Calculated properties

* baddeleyite (ZrO2), vacant oxygen site next to germanium at the zirconium position, charge -1, spin 1/2, on the O site with 3 Zr at a mean 2.09 Å, about C1 symmetry, nucleus: O with 3 Zr at 2.08 to 2.16 Å, 2.97 Å from the atom with the most spin: HSE06 net p spin on the atom (in its PAW sphere) 0.005 electrons